Computed values

Task: estimate the BEEF-vdW result for ordered NaCaI1.5Br1.5 (R3, rhombohedral).
Answer: volume 36.8 Å³ per atom